{"formula": "Ba3Sn2As4", "sg": "P21/c", "case": "+2.4% uniaxial strain along [001]", "xc": "LDA", "hole effective mass (harmonic mean over directions) [mₑ]": 1.246, "elastic strain energy [meV atom⁻¹]": 2.767, "uniaxial stress (tension positive) [GPa]": 1.203}